First-principles data

When C<sub>2</sub>Sc<sub>3</sub> (R-3m) is calculated with PET-OMat-S (machine-learned potential), the ΔE (vs. P-3m1 phase) is 13.19 meV/atom.
We ran RPA@r²SCAN on GeP (P-6m2) (remark: doubtful: it includes the strain energy of another functional's geometry) and found that its ΔE (vs. P-3m1 phase) is 362.9 meV/atom.
We ran PET-OMAD-S (machine-learned potential) on BaSi<sub>2</sub> (P6/mmm) and found that its ΔE (vs. P-3m1 phase) is 20.59 meV/atom.
We ran r2SCAN on La<sub>2</sub>O<sub>3</sub> (R-3) and found that its ΔE (vs. P-3m1 phase) is 101.6 meV/atom.
When Hf2N (I41/amd) is calculated with HSE12s (remark: doubtful: it includes the strain energy of another functional's geometry), the ΔE (vs. P-3m1 phase) is 44.89 meV/atom.
We ran EAM (force field) on TiW2 (Fd-3m) and found that its ΔE (vs. P-3m1 phase) is 296.4 meV/atom.